Calculated properties

free-standing (101) slab of polar orthorhombic (Pca21) Hf0.5Zr0.5O2 with 16 cation layers, clean slab, c as the polar axis, Hf layers alternating with Zr layers by r²SCAN+rVV10 (remark: not checked against measurements; it may have no barrier to the lower form; only metastable) -> interplanar spacing of cation planes 13 and 14, indexed from the surface the polarization points toward 1.876 Å, interplanar spacing of cation planes 14 and 15, indexed from the surface the polarization points toward 1.936 Å, interplanar spacing of cation planes 15 and 16, indexed from the surface the polarization points toward 1.607 Å
free-standing (101) slab of polar orthorhombic (Pca21) HfO2 with 16 cation layers, without surface passivation, polar axis along [001], surfaces designated by the film's polarization as cut by r²SCAN+rVV10 (remark: not checked against measurements; the film left that phase as it relaxed, and what it became depends on the search; the phase may yet survive in DFT; a lower form may have been missed) -> interplanar spacing of cation planes 13 and 14, indexed from the surface the polarization points toward 1.503 Å, interplanar spacing of cation planes 14 and 15, indexed from the surface the polarization points toward 2.199 Å, interplanar spacing of cation planes 15 and 16, indexed from the surface the polarization points toward 1.306 Å